{"formula": "GaN (P63mc) with O on 2.08% of the N sites (9.2×10²⁰ cm⁻³)", "case": "periodic array of neutral dopants, at the undoped r2SCAN lattice, no spin-orbit coupling", "xc": "TASK on r2SCAN geometries", "remark": "not checked against measurements", "number of free electrons per dopant": 1}
{"formula": "3C-SiC:P (F-43m, [P] = 1.5×10²¹ cm⁻³, 3.12% of Si sites)", "case": "without spin-orbit coupling, periodic arrangement of neutral dopant atoms, undoped bulk r2SCAN cell dimensions", "xc": "HSE06 on r2SCAN geometries", "remark": "not checked against measurements", "number of free electrons per dopant": 1, "calculated band gap of the undoped host [eV]": 2.223}
{"formula": "3C-SiC (F-43m) with P on 3.7% of the C sites (1.8×10²¹ cm⁻³)", "case": "periodic array of neutral dopants, at the undoped r2SCAN lattice, no spin-orbit coupling", "xc": "TASK on r2SCAN geometries", "remark": "not checked against measurements", "number of free electrons per dopant": 1}
{"formula": "Si (Fd-3m) with As on 1.56% of the Si sites (7.7×10²⁰ cm⁻³)", "case": "periodic array of neutral dopants, at the undoped r2SCAN lattice, no spin-orbit coupling", "xc": "HSE06 on r2SCAN geometries", "remark": "not checked against measurements", "number of free electrons per dopant": 1, "calculated band gap of the undoped host [eV]": 1.142}
{"formula": "Sn-substituted InP (F-43m, In-site dopant fraction 6.25%, dopant concentration 1.2×10²¹ cm⁻³)", "case": "periodic dopant array, charge state q = 0, cell fixed to the undoped r2SCAN+rVV10 lattice, no SOC", "xc": "DFT (r2SCAN)", "remark": "not checked against measurements; one dopant per cell can't show mixed charge states", "number of free electrons per dopant": 1}
{"formula": "crystalline silicon (Fd-3m) doped to 1.5×10²¹ cm⁻³ with substitutional arsenic (3.12 atomic percent)", "case": "without spin-orbit coupling, periodic arrangement of neutral dopant atoms, undoped bulk r2SCAN cell dimensions", "xc": "LAK on r2SCAN geometries", "remark": "not checked against measurements", "number of free electrons per dopant": 1}
{"formula": "3C-SiC:Bi (F-43m, [Bi] = 1.8×10²¹ cm⁻³, 3.7% of Si sites)", "case": "without spin-orbit coupling, periodic arrangement of neutral dopant atoms, undoped bulk r2SCAN cell dimensions", "xc": "LAK on r2SCAN geometries", "remark": "not checked against measurements", "number of free electrons per dopant": 1}
{"formula": "H-substituted beta-Ga2O3 (C2/m, O-site fraction 1.11%, dopant concentration 6.3×10²⁰ cm⁻³)", "case": "ordered neutral dopants, 3 Ga neighbors (1 tetrahedral), undoped-host lattice (r2SCAN), site sym. m, w/o SOC", "xc": "LAK on r2SCAN geometries", "remark": "not checked against measurements; another form is close in energy, and other methods may prefer it", "number of free electrons per dopant": 1}
{"formula": "β-Ga2O3 (C2/m) with Ta on 4.17% of the Ga sites (1.6×10²¹ cm⁻³)", "case": "periodic array of neutral dopants, site beside 6 O, at the undoped r2SCAN lattice, no spin-orbit coupling", "xc": "HSE06 on r2SCAN geometries", "remark": "not checked against measurements; one dopant per cell can't show mixed charge states", "number of free electrons per dopant": 1}
{"formula": "Si (Fd-3m) with Te on 3.12% of the Si sites (1.5×10²¹ cm⁻³)", "case": "periodic array of neutral dopants, at the undoped r2SCAN lattice, no spin-orbit coupling", "xc": "DFT (r2SCAN)", "remark": "not checked against measurements", "number of free electrons per dopant": 2}
{"formula": "3C-SiC:P (F-43m, [P] = 3.0×10²¹ cm⁻³, 6.25% of Si sites)", "case": "without spin-orbit coupling, periodic arrangement of neutral dopant atoms, undoped bulk r2SCAN cell dimensions", "xc": "HSE06 on r2SCAN geometries", "remark": "not checked against measurements", "number of free electrons per dopant": 1, "calculated band gap of the undoped host [eV]": 2.223}
{"formula": "3C-SiC:Te (F-43m, [Te] = 1.5×10²¹ cm⁻³, 3.12% of C sites)", "case": "without spin-orbit coupling, periodic arrangement of neutral dopant atoms, undoped bulk r2SCAN cell dimensions", "xc": "HSE06 on r2SCAN geometries", "remark": "not checked against measurements", "number of free electrons per dopant": 2, "calculated band gap of the undoped host [eV]": 2.223}
{"formula": "ZnO (space group P63mc) with 2.08% F occupancy of the O sites (8.8×10²⁰ F atoms per cm³)", "case": "without spin-orbit coupling, periodic arrangement of neutral dopant atoms, undoped bulk r2SCAN cell dimensions", "xc": "TASK on r2SCAN geometries", "remark": "not checked against measurements", "number of free electrons per dopant": 1}
{"formula": "4H-SiC (P63mc) at a substitutional P doping level of 7.6×10²⁰/cm³ (1.56% of C lattice sites)", "case": "ordered array of neutral impurities on hexagonal (h) sites, 4 nearest-neighbor Si, pure host's r2SCAN lattice, local symmetry 3m, spin-orbit coupling neglected", "xc": "LAK on r2SCAN geometries", "remark": "not checked against measurements; another form is close in energy, and other methods may prefer it", "number of free electrons per dopant": 1}
{"formula": "As-site-doped GaAs (F-43m) with 3.4×10²⁰ Te atoms per cm³ (1.56% of that sublattice)", "case": "without spin-orbit coupling, periodic arrangement of neutral dopant atoms, undoped bulk r2SCAN cell dimensions", "xc": "TASK on r2SCAN geometries", "remark": "not checked against measurements", "number of free electrons per dopant": 1}
{"formula": "Si-site-doped SiGe (F-43m) with 3.7×10²⁰ P atoms per cm³ (1.56% of that sublattice)", "case": "ordered alloy, periodically repeated neutral dopants, lattice constants fixed at the undoped r2SCAN values, no SOC", "xc": "TASK on r2SCAN geometries", "remark": "not checked against measurements", "number of free electrons per dopant": 1}
{"formula": "GaN (P63mc) at a doping level of 1.2×10²¹ cm⁻³ (2.78% substitution of Ga by Ge)", "case": "without spin-orbit coupling, periodic arrangement of neutral dopant atoms, undoped bulk r2SCAN cell dimensions", "xc": "TASK on r2SCAN geometries", "remark": "not checked against measurements", "number of free electrons per dopant": 1}
{"formula": "ZnO (P63mc) at a doping level of 1.2×10²¹ cm⁻³ (2.78% substitution of Zn by Al)", "case": "without spin-orbit coupling, periodic arrangement of neutral dopant atoms, undoped bulk r2SCAN cell dimensions", "xc": "LAK on r2SCAN geometries", "remark": "not checked against measurements", "number of free electrons per dopant": 1}
{"formula": "In2O3 (Ia-3) with Cl on 2.08% of the O sites (9.5×10²⁰ cm⁻³)", "case": "periodic array of neutral dopants, at the undoped r2SCAN lattice, no spin-orbit coupling", "xc": "HSE06 on r2SCAN geometries", "remark": "not checked against measurements", "number of free electrons per dopant": 1, "calculated band gap of the undoped host [eV]": 2.587}
{"formula": "R3m-phase InGaZnO4 doped on the Zn site at Si/(Si + Zn) = 11.1 at.% (1.4×10²¹ Si atoms/cm³)", "case": "layered Ga/Zn ordering, periodically repeated neutral impurities, r2SCAN lattice of the pure host crystal, spin-orbit coupling not included", "xc": "TASK on r2SCAN geometries", "remark": "not checked against measurements", "number of free electrons per dopant": 2}
{"formula": "ZnO (P63mc) at a doping level of 2.6×10²¹ cm⁻³ (6.25% substitution of Zn by Lu)", "case": "without spin-orbit coupling, periodic arrangement of neutral dopant atoms, undoped bulk r2SCAN cell dimensions", "xc": "TASK on r2SCAN geometries", "remark": "not checked against measurements", "number of free electrons per dopant": 1}
{"formula": "3C-SiC:Bi (F-43m, [Bi] = 3.0×10²¹ cm⁻³, 6.25% of Si sites)", "case": "without spin-orbit coupling, periodic arrangement of neutral dopant atoms, undoped bulk r2SCAN cell dimensions", "xc": "TASK on r2SCAN geometries", "remark": "not checked against measurements", "number of free electrons per dopant": 1}
{"formula": "R3m phase of InGaZnO4 with titanium impurities occupying 6.25% of the zinc lattice sites (7.7×10²⁰ per cm³)", "case": "layered Ga/Zn ordering, periodically repeated neutral impurities, r2SCAN lattice of the pure host crystal, spin-orbit coupling not included", "xc": "DFT (r2SCAN)", "remark": "not checked against measurements", "number of free electrons per dopant": 2}
{"formula": "4H-SiC (P63mc) at a substitutional P doping level of 7.6×10²⁰/cm³ (1.56% of Si lattice sites)", "case": "ordered array of neutral impurities on quasi-cubic (k) sites, 4 nearest-neighbor C, pure host's r2SCAN lattice, local symmetry 3m, spin-orbit coupling neglected", "xc": "LAK on r2SCAN geometries", "remark": "not checked against measurements; another form is close in energy, and other methods may prefer it", "number of free electrons per dopant": 1}
{"formula": "Si-doped In2O3 (Ia-3, 9.5×10²⁰ cm⁻³, 3.12% of In sites substituted)", "case": "charge-neutral periodic doping, site bonded to 6 oxygen atoms, cell fixed to the undoped r2SCAN lattice, dopant site symmetry -3, no spin-orbit interaction", "xc": "HSE06 on r2SCAN geometries", "remark": "not checked against measurements; another form is close in energy, and other methods may prefer it", "number of free electrons per dopant": 1}
{"formula": "R3m-phase InGaZnO4 doped on the Zn site at Zr/(Zr + Zn) = 25 at.% (3.1×10²¹ Zr atoms/cm³)", "case": "layered Ga/Zn ordering, periodically repeated neutral impurities, r2SCAN lattice of the pure host crystal, spin-orbit coupling not included", "xc": "LAK on r2SCAN geometries", "remark": "not checked against measurements", "number of free electrons per dopant": 2}
{"formula": "P-substituted 3C-SiC (F-43m, 0.926% of the C sublattice, dopant concentration 4.5×10²⁰ cm⁻³)", "case": "without spin-orbit coupling, periodic arrangement of neutral dopant atoms, undoped bulk r2SCAN cell dimensions", "xc": "LAK on r2SCAN geometries", "remark": "not checked against measurements", "number of free electrons per dopant": 1}
{"formula": "crystalline Si3Ge (P-4m2) with 7.5×10²⁰ cm⁻³ of Sb impurities at 6.25% Ge-site occupancy", "case": "ordered alloy, periodically repeated neutral dopants, lattice constants fixed at the undoped r2SCAN values, no SOC", "xc": "DFT (r2SCAN)", "remark": "not checked against measurements", "number of free electrons per dopant": 1}
{"formula": "InGaZnO4 (R3m) with Lu on 25% of the Zn sites (3.1×10²¹ cm⁻³)", "case": "crystal with Ga and Zn in separate layers, periodic array of neutral dopants, at the undoped r2SCAN lattice, no spin-orbit coupling", "xc": "HSE06 on r2SCAN geometries", "remark": "not checked against measurements", "number of free electrons per dopant": 1, "calculated band gap of the undoped host [eV]": 2.996}
{"formula": "tungsten-doped SnO2 (space group P42/mnm) with 4.17% of the tin substituted (1.1×10²¹ dopant atoms/cm³)", "case": "without spin-orbit coupling, periodic arrangement of neutral dopant atoms, undoped bulk r2SCAN cell dimensions", "xc": "TASK on r2SCAN geometries", "remark": "not checked against measurements; one dopant per cell can't show mixed charge states; dopant states pin the Fermi level, so the carrier count is an estimate", "number of free electrons per dopant": 0.43}
{"formula": "crystalline Si3Ge (P-4m2) with 7.5×10²⁰ cm⁻³ of Te impurities at 6.25% Ge-site occupancy", "case": "ordered alloy, periodically repeated neutral dopants, lattice constants fixed at the undoped r2SCAN values, no SOC", "xc": "DFT (r2SCAN)", "remark": "not checked against measurements", "number of free electrons per dopant": 2}
{"formula": "InP (F-43m) with Se on 6.25% of the P sites (1.2×10²¹ cm⁻³)", "case": "periodic array of neutral dopants, at the undoped r2SCAN+rVV10 lattice, no spin-orbit coupling", "xc": "TASK on r2SCAN geometries", "remark": "not checked against measurements", "number of free electrons per dopant": 1}